According to ωB97M-V//r²SCAN+rVV10, tetrakis(dimethylamido)hafnium adsorbed on a full inhibitor layer of 2,2,6,6-tetramethyl-3,5-heptanedione (enol) (bound by Hthd + OH* → C11H19O2* + H2O; 1.4 per nm²), less one molecule per cell, on amorphous SiO₂ surface with an OH density of 4.1 nm⁻² (1.45 nm² surface unit cell) (remark: not checked against measurements; one patch of a glass that a learned potential made; the slab has a lower form) has a molecular ΔE_ads (negative for binding) of -1.31 eV. According to r2SCAN meta-GGA, Ir3 Li1 (#44) (r2SCAN cell and atomic positions, with b > c > a) has an areal ballistic conductance for transport normal to the (111) plane of 1.10 ×10¹⁵ S/m². At the PBE0-D3(BJ)//ωB97X-D3(BJ) level, electron-impact ion-pair formation from gas-phase W(CO)₅(NH₃) producing W(CO)₅⁻ and NH₃⁺ (remark: not checked against measurements) shows a 0 K thermochemical limit for the reaction of 9.19 eV. According to r2SCAN meta-GGA, near-interface V_O, monoclinic HfO₂(001) on amorphous SiO₂ (1.7 Å into the monoclinic HfO₂ layer from interface 2, 3-fold coordinated by Hf) (remark: one site in one model; one charge is only metastable; the same calculation in HSE06 missed its lab check) has a trap energy above the monoclinic HfO₂ valence band, 0/-1 transition of 4.71 eV, a trap energy above the monoclinic HfO₂ valence band, 0/-2 transition of 4.75 eV and a trap energy above the monoclinic HfO₂ valence band, -1/-2 transition of 4.79 eV. According to scalar-relativistic PBE0, a neutral Na atom interacting with a neutral Br atom in vacuum (zero of energy at infinitely separated atoms, lowest electronic state obtained) (remark: not checked against measurements) has an E_int at R = 1.1 Å of 43.72 eV, an E_int at R = 1.2 Å of 30.07 eV, an E_int at R = 1.3 Å of 20.73 eV, an E_int at R = 1.4 Å of 13.92 eV, an E_int at R = 1.5 Å of 8.805 eV and an E_int at R = 1.6 Å of 4.980 eV. At the optB86b-vdW on r²SCAN geometries level, Zn on the Zr site (Zn_Zr) in zirconium nitride (ZrN) (#225) (element-rich limits at μi = μi(pure element) or where a vacancy formation energy reaches zero, other compounds neglected) (remark: not checked against measurements) shows an E_sol(Zn), Zr-rich, μ_Zn = E_bulk(Zn) of 3.55 eV and an E_sol(Zn), N-rich, μ_Zn = E_bulk(Zn) of 0.73 eV. At the rev-vdW-DF2//r²SCAN+rVV10 level, the reaction SiH4(g) → SiH3* + H* (dissociative adsorption) at the two atoms of one dimer (bare Ge and bare Ge) on otherwise hydrogen-terminated Ge(001) 2x1 surface (surface cell area 2.56 nm²) (remark: not checked against measurements) shows an adsorption energy prior to reaction, negative for binding of -0.29 eV and an E_rxn (product vs. separated reactants) of -1.30 eV. According to LAK + Landauer transport, H at the Σ3 (111)[11̄0] symmetric tilt grain boundary in bcc Mo (interstitial occupancy, solute areal density of 1.45×10¹⁴ cm⁻²) (remark: the same calculation in r2SCAN missed its lab check on pure metals' clean boundaries; may not be converged) has a ΔRA relative to the clean boundary of 0.062 fΩ m², a specific resistance (resistance × area) of 0.866 fΩ m², an average electron reflection coefficient of 50.2 % and an area-normalized Landauer conductance of 0.5792 ×10¹⁵ S/m². According to r2SCAN meta-GGA, a Zn atom (bonded to 4 O; 3.31 Å from the defect) at an O vacancy holding one H (charge +1; as H on metal; the missing O was bonded to 1 Ga and 2 Zn; nearest metals Ga at 1.9 Å, Zn at 2.1 Å, Zn at 2.2 Å, Zn at 3.0 Å and Ga at 3.0 Å) in amorphous InGaZnO₄ with a low mass density of 5.24 g cm⁻³ (remark: not checked against measurements; a learned potential made the glass; includes a lasting rearrangement of the glass; without the cell's charged background, about 0.2 eV higher per unit of positive charge; with the core hole its sign may differ) has an initial-state contribution to the Zn 1s binding energy shift from the average over Zn atoms in the defect-free film of 0.10 eV and an initial-state Zn 1s core-level binding energy shift relative to the same atom in the defect-free structure of 0.20 eV. According to HSE06 on r²SCAN geometries, hexagonal SiC (4H, P6₃mc) with 1.0×10²¹ As atoms/cm³ occupying 2.08% of the Si positions (neutral dopants periodically arranged on quasi-cubic sites (4 C neighbors, symmetry 3m), undoped lattice constants from r2SCAN, SOC omitted) (remark: not checked against measurements; another form is close in energy, and other methods may prefer it) has an rms electron–impurity matrix element times supercell volume at momentum transfer 1.18 Å⁻¹, 0.00 eV from the band edge of 20 eV Å³. According to ωB97M-V//r²SCAN+rVV10, the reaction HfBr* + F* + HBr(g) → HfBr2* + HF(g) at a top Hf atom (originally bonded to 5 F and 1 O) on amorphous HfO2 with 6.7 F per nm² (1.19 nm² cell) (remark: not checked against measurements; a state may be metastable; one patch of a glass that a learned potential made; the surface is metastable, as it has a lower form) has a reaction energy for uptake of the ligand of 0.22 eV. At the r²SCAN on HSE06 geometries level, a vacancy–C defect pair (v_Al–C_Al) in α-alumina (#167) (charge state 0, total spin 1, approximate point group C1) (remark: the ground state is unsure) shows a total spin-up minus spin-down population of the Al atoms of -0.03 electrons, a total spin-up minus spin-down population of the C atoms of 0.00 electrons and a total spin-up minus spin-down population of the O atoms of 2.03 electrons. According to r2SCAN meta-GGA, migration of the Si interstitial in ZB indium phosphide (path: the lowest for long-range travel, charge +2) (remark: a rival form or path lies close; this method missed its lab check) has a lowest principal component of the activation elastic dipole tensor, transition state minus the orientation average of the ground state (positive if the crystal expands) of -4.1 eV, an intermediate principal value of the saddle-point elastic dipole tensor relative to the orientation-averaged ground state (positive = expansive) of 3.3 eV and a largest eigenvalue of ΔPij = Pij(saddle) − ⟨Pij(ground state)⟩ averaged over orientations (positive for lattice expansion) of 11.8 eV. According to scalar-relativistic MP2, an isolated pair of neutral Li and Ba atoms (lowest electronic state found, head-on collision, by centre-of-mass energy) (remark: not checked against measurements) has a closest-approach distance at 3000 eV of 0.2106 Å. According to HSE06 ΔSCF on r²SCAN geometries, a Zn atom (neighbours O at 1.92, 1.95, 1.98 and 2.01 Å; nearest metal Ga at 3.01 Å; 3.26 Å from the defect) at an O vacancy (charge +2; the missing O was bonded to 1 In, 1 Ga and 1 Zn; nearest metals Zn at 2.4 Å, In at 2.5 Å, Ga at 2.8 Å, Zn at 3.1 Å and Zn at 3.3 Å) in amorphous mixed oxide of indium, gallium and zinc in the atomic proportions 1:3:2 (remark: not checked against measurements; a learned potential made the glass; without the cell's charged background, about 0.2 eV higher per unit of positive charge) has a Zn 2p core-level binding energy shift relative to the Zn average in the defect-free film of -0.57 eV. At the RPBE//r²SCAN+rVV10 level, the etch step (*Si)SiCl3 → *SiCl + SiCl2(g) (SiCl2 leaving; once the site has reacted with 2 HCl) on slab of Si(110) whose top-layer atoms are each capped with one H (1.25 nm² supercell) (remark: r2SCAN+rVV10 missed its lab check on desorption; may include the relief of strain in an etched pit) shows a ΔE_rxn (to separated products) of -1.53 eV.